ordered MoSe1.5Te0.5 (space group Imm2, orthorhombic), (010) plane strained biaxially by +1.5% | LDA | harmonic mean of the directional hole effective masses: 0.970 m_0
hcp Sc (space group P6_3/mmc, hexagonal) | SevenNet-0 (machine-learned potential) | lowest zone-center optical phonon frequency (negative if imaginary): 84.20 cm⁻¹
MoNbRu2 (space group P4mm, tetragonal) | PET-OMat-S (machine-learned potential) (remark: without LO-TO splitting) | ω_max(Γ): 217 cm⁻¹
Sn3GeO8 (space group Immm), +1.5% biaxial strain in the (100) plane, other dimensions held | TPSS | effective mass of electrons: 0.18 m_0
fcc Ni | LDA | density of states within about 0.2 eV of the Fermi energy: 1.669 states/eV per atom | avg. Fermi velocity v_F: 2.821 10⁵ m/s | spin polarization near the Fermi level: -77.28 % | Hill-averaged shear modulus G_H: 110.9 GPa | Hill-averaged Young's modulus: 290.3 GPa | stiffness matrix element C11: 342.5 GPa [experiment: shear modulus = 80 GPa, Young's modulus = 207 GPa, C11 = 250.8 GPa (fcc, single crystal, 300 K)]
AlGa2InSe6 (space group Cm, monoclinic) | PBEsol | harmonic mean of the directional hole effective masses: 0.832 m_0
AlB2-type B2Hf, (0001)-plane biaxial strain: +2.4%, cell clamped out of plane | PBEsol (remark: without LO-TO splitting) | ω_max(Γ): 732 cm⁻¹
InO3Sc (space group P3m1, trigonal), (11-20) plane strained biaxially by +2.4% | HSE06 | theoretical minimum vertical band gap: 3.472 eV
NaNiO8W2 (space group P-3m1, trigonal) | r²SCAN | total magnetic moment per atom: 0.25 μB per atom
NiAl3 (space group P-6m2) | PBEsol | atomic volume: 14.2 Å³ per atom
ordered Ga0.5Al0.5P (space group R3m, rhombohedral), in the GaAlAs2 lattice | PET-OMat-S (machine-learned potential) | B_0: 42 GPa
SrHgPI (space group Pmm2), on the lattice of SrHgPBr | r2SCAN+D3(BJ)-ATM | lowest zone-center optical phonon frequency (negative if imaginary): 22.81 cm⁻¹
Eu2Ge3O9Sr (space group C2/c, monoclinic) | PBE+U | lattice constant a: 12.73 Å | unit-cell parameter b: 7.373 Å | c lattice constant: 11.39 Å | conventional unit cell angle β: 111.4 degrees
AlGa2N3 (space group P-6m2, hexagonal) | LDA (remark: doubtful: it includes the strain energy of another functional's geometry) | formation enthalpy: -0.76 eV per atom
Co2MgO4 (space group Pmmn, orthorhombic), (100) plane strained biaxially by -3.6% | PET-OMAD-S (machine-learned potential) | ΔE vs. the undeformed cell: 28.22 meV/atom | average in-plane normal stress (+ tensile, − compressive): -13.76 GPa
OSr (space group P6_3/mmc, hexagonal), initial space group P63/mmc | GW (G0W0@PBE) | theoretical band gap: 4.58 eV [experiment: OSr (Fm-3m): band gap = 5.7 eV]